Simulation summary

Sn6AuPt2 (P-31m), (10-10) surface, 5.8 Å thick layer by SevenNet-l3i5 (machine-learned potential) → surface energy 0.78 J/m2
Chevrel-phase BiMo6Se8, P_Se center (4-fold site), substituted fraction x = 1/16 by HSE06 hybrid DFT (remark: doubtful: the cells may differ in a second way, such as a distortion that only some of them made, so their differences needn't come from the stated change) → density of states within about 0.4 eV of the Fermi level 0.329 states/eV per atom
B2 CuBe, (110) surface, 15.1 Å thick layer by HSE06 hybrid DFT → work function 5.06 eV
Fe2IrCo5 (I4/mmm), neutral Fe vacancy, 32-atom cell, from the pure elements by r2SCAN meta-GGA → defect formation energy 2.22 eV
RuIr3 (P63/mmc), Mn substituting for Ru, 1 in 6 by r2SCAN+rVV10 → density of states within about 0.4 eV of the Fermi level 0.999 states/eV per atom, spin polarisation near the Fermi level 2.34 %, net spin moment of the cell 2.724 μB, largest spin moment on one atom 3.634 μB
BaSi2 (P6/mmm), Rb_Ba center, substituted fraction x = 1/12 by r2SCAN meta-GGA → substitution energy 1.65 eV
Pt3Ru5 (Cmm2), V_Pt (q = 0) center (site 2 of 2), Ru-rich environment, 32 atoms per supercell by r2SCAN meta-GGA → defect formation energy 1.71 eV
cubic Y2O3 (Ia-3), substitutional vanadium on the yttrium site (site 1 of 2), substituted fraction x = 1/16 by LAK → net spin moment of the cell 2 μB, largest spin moment on one atom 1.871 μB